Simulation summary

H_i near the SiO₂/Si₀.₅Ge₀.₅(001) interface, Si₀.₅Ge₀.₅ coherently strained to Si, z = 1.1 Å into a-SiO₂ (z = 0 at interface 2), nearest bonded atoms 1 O at q = +1 and 1 Si at q = -1; TASK (remark: one site in one model; shallow levels aren't counted; its rebonding leaves an atom further out short of a bond); energetically favoured charge state with EF at the top of the Si₀.₅Ge₀.₅ valence band: 0.00 e; thermodynamically stable charge state at EF = E_CBM in Si₀.₅Ge₀.₅: -1 e